Ca2HfSnO6 in #38 was studied in MACE-MPA-0 (machine-learned potential), where its volume equals 13.9 Å^3/atom. MgSn5O6 in #99 ((001) plane strained biaxially by +1.2%) was studied in PBE+D3(BJ), where its electron band mass equals 0.34 m_0.